Crystal & Space group & Case & Method & Average DOS within approximately ±0.2 eV of the Fermi level [states/eV per atom] \\
\hline
D023 Al$_{3}$Zr & - & under an applied pressure of 7.5 GPa & DFT (PBEsol) & 0.262 \\
Ni$_{2}$BaP$_{2}$ & I4/mmm, No. 139 & under biaxial strain of -1% in the (001) plane & DFT-LDA & 0.747 \\